r²SCAN on HSE06 geometries run on HfZrO4 (HZO) [Pc], Al_Hf-F_O associate, polar orthorhombic phase, Hf and Zr in alternate (001) planes, charge -1, spin 1/2, on the O site with 2 Hf and 1 Zr at a mean 2.11 Å, about C1 symmetry, nucleus: Zr with 7 O at 2.04 to 2.30 Å, 3.55 Å from the atom with the most spin (remark: hardly checked against measurements for such a metal; the orbital term is left out, and may be large; the isotropic part lacks core polarization; in a test radical the isotropic part was over 25% off the all-electron value) finished: ⁹¹Zr anisotropic hyperfine coupling constant b (A∥ = a + 2b) = 0.55 MHz
DD-PBE0 on HSE06 geometries run on m-zirconia, Sc_Zr defect, charge 0, spin 1/2, about C1 symmetry, nucleus: Zr with 7 O at 2.05 to 2.26 Å, 2.26 Å from the atom with the most spin (remark: a lower, rearranged state exists; the isotropic part lacks core polarization) finished: ⁹¹Zr anisotropic hyperfine coupling constant b (A∥ = a + 2b) = 0.48 MHz